Calculated properties

According to r2SCAN+rVV10//rev-vdW-DF2, the reaction Ru(EtCp)2* → Ru(cyclo[C(CHCH3)CHCHCHCH])(EtCp)* + H* on Ru(0001) precovered with 10.1 H per nm² (slab cell with a surface area of 1.59 nm²) (remark: the same calculation in rev-vdW-DF2 missed its lab check on clean surfaces' barriers; the search may have missed a lower arrangement of the layer; any barrier to entering the layer is left out) has an apparent activation energy relative to the gas-phase reactant of -1.14 eV.